r2SCAN+rVV10 run on Y₆C₃Te₂ in No. 12 finished: density = 5.34 g/cm³, energy above competing phases = -2 meV/atom, cohesive energy = 5.85 eV/atom, states at Fermi level = 0.30 per eV per atom
DFT (r2SCAN) run on LiRa₃Zr₅Ta₃O₂₁ in No. 36 finished: density = 7.08 g/cm³, energy above competing phases = 19 meV/atom, cohesive energy = 6.98 eV/atom
r2SCAN+U run on vanadium dioxide in No. 5 finished: density = 4.02 g/cm³, energy above competing phases = 9 meV/atom [experimental value: VO2 (monoclinic, P21/c): density = 4.65 g/cm³ (X-ray density)]
r2SCAN+rVV10 run on AlV₃O₉ in No. 15 finished: density = 2.90 g/cm³, energy above competing phases = 25 meV/atom, cohesive energy = 6.06 eV/atom
r2SCAN+D4 run on Nb₂PtTe₆ in No. 12 finished: density = 7.86 g/cm³, energy above competing phases = 27 meV/atom, states at Fermi level = 0.45 per eV per atom
DFT (r2SCAN) run on CaIrSi₃ in No. 107 finished: density = 6.08 g/cm³, energy above competing phases = -5 meV/atom, cohesive energy = 5.31 eV/atom, states at Fermi level = 0.37 per eV per atom
DFT (PBEsol) run on TaPt in No. 51 finished: density = 19.58 g/cm³, energy above competing phases = 18 meV/atom, states at Fermi level = 0.79 per eV per atom
DFT (r2SCAN) run on Pd₄ZnAl₃ in No. 166 finished: density = 8.40 g/cm³, energy above competing phases = 21 meV/atom, cohesive energy = 4.40 eV/atom, states at Fermi level = 0.33 per eV per atom
DFT (r2SCAN) run on Pd₅Zn₂P in No. 55 finished: density = 10.10 g/cm³, energy above competing phases = 25 meV/atom, cohesive energy = 3.88 eV/atom, states at Fermi level = 0.32 per eV per atom
DFT (r2SCAN) run on Ni2InGe in Pmmn finished: density = 8.26 g/cm³, energy above competing phases = 58 meV/atom, cohesive energy = 4.09 eV/atom, states at Fermi level = 0.48 per eV per atom
optB86b-vdW run on LaTeCl in No. 62 finished: density = 5.98 g/cm³, energy above competing phases = -25 meV/atom
DFT (r2SCAN) run on Zr₃SnN in No. 221 finished: density = 7.33 g/cm³, energy above competing phases = 207 meV/atom, cohesive energy = 5.96 eV/atom, states at Fermi level = 1.32 per eV per atom